[r²SCAN+D3(BJ)] monoclinic LaYLuF3Br6 [Cm, #8]: mean distance from Lu to its 2 nearest neighbours = 2.120 Å, mean distance from La to its 2 nearest neighbours = 2.297 Å
[r2SCAN] orthorhombic Y3Lu3Al2O2 [Fmmm, #69]: mean distance from Lu to its 2 nearest neighbours = 2.273 Å
[r2SCAN] monoclinic Lu2Ga2SiGe3O14 [C2/m, #12]: mean distance from Lu to its 2 nearest neighbours = 2.223 Å, mean distance from Ga to its 2 nearest neighbours = 1.931 Å